Simulation summary

Crystal; Theory; Bulk modulus [GPa]; experiment
cubic yttrium oxide; DFT-PBE; 138; bulk modulus 145 GPa